Calculated properties

Within HSE06, Ca₃Se₂S (P3̄m1) is found to have a calculated bandgap energy of 3.00 eV.